[PBE+D3(BJ)] Bi5SbTe6 (P3m1, #156), +0.75% biaxial strain in the (0001) plane: energy relative to the unstrained cell = 0.682 meV/atom, mean in-plane stress, positive in tension = 0.462 GPa
[SevenNet-l3i5 (machine-learned potential)] rock-salt ZnO (Fm-3m), -3% biaxial strain in the (110) plane, other dimensions held: energy relative to the unstrained cell = 24.03 meV/atom, mean in-plane stress, positive in tension = -13.43 GPa
[CHGNet 0.3.0 (machine-learned potential)] Ru3Ir (Imm2), -0.8% biaxial strain in the (100) plane: energy relative to the unstrained cell = 1.632 meV/atom, mean in-plane stress, positive in tension = -2.376 GPa
[PET-MAD-S 1.6 (machine-learned potential)] Ge3Sn3N8 (P-6), -1.2% biaxial strain in the (0001) plane: energy relative to the unstrained cell = 3.098 meV/atom, mean in-plane stress, positive in tension = -2.871 GPa
[GFN1-xTB (tight binding)] Mo2SSe3 (P-3m1), +1.6% biaxial strain in the (0001) plane (remark: doubtful: it relaxed to a cell whose proportions differ from the given one's by over 8%): energy relative to the unstrained cell = 4.985 meV/atom, mean in-plane stress, positive in tension = 2.465 GPa
[PET-MAD-S 1.6 (machine-learned potential)] rock-salt lead(II) selenide, -0.8% uniaxial strain along [110]: energy relative to the unstrained cell = 0.218 meV/atom, uniaxial stress, positive in tension = -0.314 GPa
[SevenNet-0 (machine-learned potential)] HfZr2S6, 2D sheet, +1.5% uniaxial strain in its plane, at right angles to a shortest lattice vector: energy relative to the unstrained cell = 1.598 meV/atom, uniaxial stress, positive in tension = 0.863 N/m
[rigid-ion Morse (force field)] Mg2SiGeO6 (Cm), +1.12% shear strain between [010] and [100]: energy relative to the unstrained cell = -10.43 meV/atom, shear stress = 1.328 GPa
[PET-OMAD-S+D3(BJ) (machine-learned potential)] GaS (gallium(II) sulfide), 2D sheet, +1.5% uniaxial strain in its plane, at right angles to a shortest lattice vector: energy relative to the unstrained cell = 1.466 meV/atom, uniaxial stress, positive in tension = 1.179 N/m
[PBEsol] Pb3ZrNb2O9 (Cmmm, #65), +2.4% biaxial strain in the (001) plane (remark: doubtful): energy relative to the unstrained cell = 17.22 meV/atom
[LDA] SnGeO4 (Cmmm), +1.6% uniaxial strain along [100]: energy relative to the unstrained cell = 3.043 meV/atom, uniaxial stress, positive in tension = 6.040 GPa
[PET-OMAD-S (machine-learned potential)] ordered In0.5Ga0.5P0.5As0.5 (P3m1, #156), +1.8% shear strain between [1-100] and [11-20]: energy relative to the unstrained cell = 0.704 meV/atom, shear stress = 0.515 GPa